Simulation summary

1. Rb3SbSe3 (space group #198): r2SCAN+rVV10 shifted to the HSE06 gap direct absorption edge (α = 10 μm⁻¹) 3.19 eV, absorption coefficient at 589 nm from direct transitions 0.00 per μm, ideal solar cell efficiency for a 0.5 μm thick absorber with direct absorption only 3.0 %
2. double perovskite Ba2CdWO6: r2SCAN shifted to the HSE06 gap direct absorption edge (α = 10 μm⁻¹) 4.91 eV, absorption coefficient at 589 nm from direct transitions 0.00 per μm, ideal solar cell efficiency for a 0.5 μm thick absorber with direct absorption only 0.0 %
3. Cs2TlIrF6 (space group #225): r2SCAN shifted to the HSE06 gap direct absorption edge (α = 10 μm⁻¹) 6.26 eV, absorption coefficient at 589 nm from direct transitions 0.00 per μm, ideal solar cell efficiency for a 0.5 μm thick absorber with direct absorption only 0.0 %
4. Rb4SrNp3O12 (space group #229): r2SCAN shifted to the HSE06 gap direct absorption edge (α = 10 μm⁻¹) 4.32 eV, absorption coefficient at 589 nm from direct transitions 0.00 per μm, ideal solar cell efficiency for a 0.5 μm thick absorber with direct absorption only 0.0 %
5. Cs2SnVBr6 (space group #225): r2SCAN+U+rVV10 shifted to the HSE06 gap direct absorption edge (α = 10 μm⁻¹) 4.05 eV, absorption coefficient at 589 nm from direct transitions 0.00 per μm, ideal solar cell efficiency for a 0.5 μm thick absorber with direct absorption only 1.4 %
6. MnNBr3 (space group C2/m): r2SCAN+U+rVV10 shifted to the HSE06 gap direct absorption edge (α = 10 μm⁻¹) 1.93 eV, ideal solar cell efficiency for a 0.5 μm thick absorber with direct absorption only 29.0 %
7. KCaCoH6 (space group #216): r2SCAN shifted to the HSE06 gap direct absorption edge (α = 10 μm⁻¹) 5.97 eV, absorption coefficient at 589 nm from direct transitions 0.00 per μm, ideal solar cell efficiency for a 0.5 μm thick absorber with direct absorption only 0.0 %
8. Cs2LiSbCl6 (space group #225): r2SCAN+rVV10 shifted to the HSE06 gap direct absorption edge (α = 10 μm⁻¹) 4.18 eV, absorption coefficient at 589 nm from direct transitions 0.00 per μm, ideal solar cell efficiency for a 0.5 μm thick absorber with direct absorption only 0.0 %
9. Sr4MnSn3O12 (space group #229): r2SCAN+U shifted to the HSE06 gap direct absorption edge (α = 10 μm⁻¹) 3.94 eV, absorption coefficient at 589 nm from direct transitions 0.00 per μm, ideal solar cell efficiency for a 0.5 μm thick absorber with direct absorption only 1.3 %
10. Ni6PdO8 (space group #225): r2SCAN+U shifted to the HSE06 gap direct absorption edge (α = 10 μm⁻¹) 3.93 eV, absorption coefficient at 589 nm from direct transitions 0.00 per μm, ideal solar cell efficiency for a 0.5 μm thick absorber with direct absorption only 0.5 %
11. Rb2MgCdF6 (space group Fm-3m): r2SCAN shifted to the HSE06 gap direct absorption edge (α = 10 μm⁻¹) 8.20 eV, absorption coefficient at 589 nm from direct transitions 0.00 per μm, ideal solar cell efficiency for a 0.5 μm thick absorber with direct absorption only 0.0 %
12. K2AgAuF6 (space group I4/mmm): r2SCAN shifted to the HSE06 gap direct absorption edge (α = 10 μm⁻¹) 1.16 eV, ideal solar cell efficiency for a 0.5 μm thick absorber with direct absorption only 27.0 %
13. In3GaF6 (space group #225): r2SCAN shifted to the HSE06 gap direct absorption edge (α = 10 μm⁻¹) 3.10 eV, absorption coefficient at 589 nm from direct transitions 0.00 per μm, ideal solar cell efficiency for a 0.5 μm thick absorber with direct absorption only 5.4 %
14. Rb2NaHoF6 (space group Fm-3m): r2SCAN shifted to the HSE06 gap direct absorption edge (α = 10 μm⁻¹) 9.85 eV, absorption coefficient at 589 nm from direct transitions 0.00 per μm, ideal solar cell efficiency for a 0.5 μm thick absorber with direct absorption only 0.0 %
15. rock-salt CaO (space group Fm-3m): r2SCAN shifted to the HSE06 gap direct absorption edge (α = 10 μm⁻¹) 5.87 eV, absorption coefficient at 589 nm from direct transitions 0.00 per μm, ideal solar cell efficiency for a 0.5 μm thick absorber with direct absorption only 0.0 %
16. Cs2TlAsF6 (space group #225): r2SCAN shifted to the HSE06 gap direct absorption edge (α = 10 μm⁻¹) 4.16 eV, absorption coefficient at 589 nm from direct transitions 0.00 per μm, ideal solar cell efficiency for a 0.5 μm thick absorber with direct absorption only 1.3 %
17. Ra2LaPaO6 (space group #225): r2SCAN shifted to the HSE06 gap direct absorption edge (α = 10 μm⁻¹) 6.15 eV, absorption coefficient at 589 nm from direct transitions 0.00 per μm, ideal solar cell efficiency for a 0.5 μm thick absorber with direct absorption only 0.0 %
18. Fr2KYbCl6 (space group Fm-3m): r2SCAN+rVV10 shifted to the HSE06 gap direct absorption edge (α = 10 μm⁻¹) 5.46 eV, absorption coefficient at 589 nm from direct transitions 0.00 per μm, ideal solar cell efficiency for a 0.5 μm thick absorber with direct absorption only 0.1 %
19. Rb3(SeO4)F (space group #215): r2SCAN shifted to the HSE06 gap direct absorption edge (α = 10 μm⁻¹) 7.33 eV, absorption coefficient at 589 nm from direct transitions 0.00 per μm, ideal solar cell efficiency for a 0.5 μm thick absorber with direct absorption only 0.0 %
20. cubic RbZnF3: r2SCAN shifted to the HSE06 gap direct absorption edge (α = 10 μm⁻¹) 8.07 eV, absorption coefficient at 589 nm from direct transitions 0.00 per μm, ideal solar cell efficiency for a 0.5 μm thick absorber with direct absorption only 0.0 %
21. Mn3V2Si3O12 (space group #2): r2SCAN+U shifted to the HSE06 gap direct absorption edge (α = 10 μm⁻¹) 6.74 eV, absorption coefficient at 589 nm from direct transitions 0.00 per μm, ideal solar cell efficiency for a 0.5 μm thick absorber with direct absorption only 2.5 %
22. Rb3FeF6 (space group #225): r2SCAN+U shifted to the HSE06 gap direct absorption edge (α = 10 μm⁻¹) 6.50 eV, absorption coefficient at 589 nm from direct transitions 0.00 per μm, ideal solar cell efficiency for a 0.5 μm thick absorber with direct absorption only 0.0 %
23. Ra2NiWO6 (space group Fm-3m): r2SCAN+U shifted to the HSE06 gap direct absorption edge (α = 10 μm⁻¹) 4.77 eV, absorption coefficient at 589 nm from direct transitions 0.00 per μm, ideal solar cell efficiency for a 0.5 μm thick absorber with direct absorption only 0.0 %
24. Rb2LiBiCl6 (space group Fm-3m): r2SCAN shifted to the HSE06 gap + SOC direct absorption edge (α = 10 μm⁻¹) 3.89 eV, absorption coefficient at 589 nm from direct transitions 0.00 per μm, ideal solar cell efficiency for a 0.5 μm thick absorber with direct absorption only 0.1 %
25. spinel CdGa2O4 (space group Fd-3m): r2SCAN shifted to the HSE06 gap direct absorption edge (α = 10 μm⁻¹) 4.26 eV, absorption coefficient at 589 nm from direct transitions 0.00 per μm, ideal solar cell efficiency for a 0.5 μm thick absorber with direct absorption only 1.2 %
26. NaIrCdH6 (space group #216): r2SCAN shifted to the HSE06 gap direct absorption edge (α = 10 μm⁻¹) 5.52 eV, absorption coefficient at 589 nm from direct transitions 0.00 per μm, ideal solar cell efficiency for a 0.5 μm thick absorber with direct absorption only 0.0 %
27. RbAg3Zn4F12 (space group #204): r2SCAN shifted to the HSE06 gap direct absorption edge (α = 10 μm⁻¹) 6.82 eV, absorption coefficient at 589 nm from direct transitions 0.00 per μm, ideal solar cell efficiency for a 0.5 μm thick absorber with direct absorption only 0.0 %
28. Mg3MnSe4 (space group #215): r2SCAN+rVV10 shifted to the HSE06 gap direct absorption edge (α = 10 μm⁻¹) 3.99 eV, absorption coefficient at 589 nm from direct transitions 0.00 per μm, ideal solar cell efficiency for a 0.5 μm thick absorber with direct absorption only 1.8 %
29. Rb2MnF6 (space group #225): r2SCAN+U shifted to the HSE06 gap direct absorption edge (α = 10 μm⁻¹) 6.62 eV, absorption coefficient at 589 nm from direct transitions 0.00 per μm, ideal solar cell efficiency for a 0.5 μm thick absorber with direct absorption only 0.0 %
30. K2YNpO6 (space group #225): r2SCAN shifted to the HSE06 gap direct absorption edge (α = 10 μm⁻¹) 4.01 eV, absorption coefficient at 589 nm from direct transitions 0.00 per μm, ideal solar cell efficiency for a 0.5 μm thick absorber with direct absorption only 0.2 %
31. Li3HTe (space group #221): r2SCAN shifted to the HSE06 gap direct absorption edge (α = 10 μm⁻¹) 4.56 eV, absorption coefficient at 589 nm from direct transitions 0.00 per μm, ideal solar cell efficiency for a 0.5 μm thick absorber with direct absorption only 0.0 %
32. Rb2LiBiF6 (space group #225): r2SCAN shifted to the HSE06 gap + SOC direct absorption edge (α = 10 μm⁻¹) 5.53 eV, absorption coefficient at 589 nm from direct transitions 0.00 per μm, ideal solar cell efficiency for a 0.5 μm thick absorber with direct absorption only 0.0 %